Calculated properties

At the r2SCAN level, In (indium) (I4/mmm, #139) (body-centred tetragonal structure, in tension along [100], other stresses relaxed) (remark: in r2SCAN the structure is unstable, or nearly so, even before it's strained) shows a smallest indium–indium separation at maximum stress between atoms that were neighbours at zero strain of 3.26 Å and a d$_{max}$(In–In) at peak stress over the neighbour pairs of the undeformed lattice of 3.37 Å.